| crystal | space group | method | result |
|---|---|---|---|
| C14H32N2O8P2 | P-1 | r2SCAN+rVV10 | electron density of states mass 3.9 m_e; effective density of conduction states at 300 K 1.9e+20 per cm³; distance to the next conduction band 0.30 eV; hole mass 17 m_e; hole density of states mass 12 m_e; effective density of valence states at 300 K 1.1e+21 per cm³ |
| SrZnBi2 | I4/mmm | r2SCAN+rVV10 | bulk modulus 40 GPa |